compound; system; theory; remark; transition level above valence band of Si (0/-1) [eV]
H at an O vacancy near the interface of Al-doped HfO2/SiO2 on Si(001); 0.5 Å into the amorphous SiO2 from interface 2, the first interface of SiO2 with HfO2; r²SCAN; "one site in one model; one charge is only metastable; the passivant doesn't stay bonded at the defect; the same calculation in HSE06 missed its lab check"; -0.75